LAK with a full core hole on r2SCAN geometries predicts that an O atom (neighbours Ga at 1.84 Å (which has 4 O), Zn at 1.91 Å (4 O), In at 2.15 Å (5 O)) in a-InGaZnO (In:Ga:Zn = 1:2:1) (quenched, defect-free, sample ID 6, 1 eV broadening applied, energy calibrant: measured ZnO peak) (remark: such values missed their lab check; a learned potential made the glass) has an oxygen K-edge XAS onset (0.25 Mb cross-section threshold) of 531.90 eV, a center of gravity of the O K-edge absorption from 528 to 548 eV of 538.28 eV, an O K-edge NEXAFS peak position (1st of 4) of 533.8 eV, an energy position of oxygen K-edge XANES peak 2 of 4 of 536.1 eV, an E_peak (O K-edge absorption, peak 3 of 4) of 542.0 eV and a location of the 4th of 4 maxima in the O K-edge absorption cross-section of 545.2 eV.

r2SCAN on HSE06 geometries gives N on Ga's site in wurtzite GaN [P63mc] (charge -2, spin 1, about C1 symmetry, nucleus: Ga with 4 N at 1.93 to 1.96 Å, 5.55 Å from the atom with the most spin) (remark: the state is in doubt; the ground state is unsure; the isotropic part lacks core polarization; in a test radical the isotropic part was over 25% off the all-electron value) a Fermi contact term for ⁶⁹Ga of 10.7 MHz and an anisotropic part (A∥ − a_iso)/2 of the ⁶⁹Ga hyperfine interaction of 0.64 MHz.

DD-PBE0 on HSE06 geometries predicts that Mn on the Hf site in HfSiO4 [I4_1/amd] (charge +1, spin 2, about Cs symmetry, nucleus: Si with 4 O at 1.57 to 1.66 Å, 3.52 Å from the atom with the most spin) (remark: the ground state is unsure; the isotropic part lacks core polarization) has an isotropic ²⁹Si hyperfine parameter A_iso of 7.40 MHz and a ²⁹Si anisotropic HFCC A_aniso (A∥ = A_iso + 2A_aniso) of -0.25 MHz.

LAK on r2SCAN geometries predicts that a Zn atom (neighbours O at 1.93 and 1.97 Å; H at 1.64 Å; nearest metal Zn at 2.78 Å; 1.58 Å from the defect) at an O vacancy holding one H (charge 0; as H on metal; the missing O was bonded to 4 Zn; nearest metals Zn at 1.5 Å, Zn at 1.6 Å, Zn at 1.8 Å, Zn at 2.4 Å and Zn at 3.5 Å) in amorphous oxide of Ga and Zn in the atomic ratio 1:2 (remark: a learned potential made the glass; this form is never the stable one in HSE06) has a s-projected atomic spin population (PAW sphere) of -0.007 electrons, a spin-up minus spin-down p occupancy of the atom's PAW sphere of 0.029 electrons and a spin-up minus spin-down d occupation in the atom's PAW sphere of 0.017 electrons.